1. SnO [Pmn21]: LDA (remark: doubtful: it relaxed to a cell whose proportions differ from the given one's by over 8%) relative energy E_rel (reference: Cmc21 structure) -7.51 meV/atom